formula & space group & method & result & lab value \\
\hline
Mn$_2$GeO$_4$ (manganese orthogermanate) & I$\bar{4}$, No. 82 & r²SCAN+U & density 4.10 g/cm^3 & Mn2GeO4 (δ, Sr2PbO4 type, Pbam): density = 5.676 g/cm³ (X-ray density, quenched from high pressure, X-ray diffraction) \\
K4ZnP2 & R-3m & LAK & net spin moment 0.00 μB per atom & - \\
SbY$_3$ & Pm$\bar{3}$m, No. 221 & DFT (PBE) & net spin moment 0.00 μB per atom & - \\
Mn2F7 & C2 & r²SCAN+U & average volume per atom 11.8 A^3/atom & - \\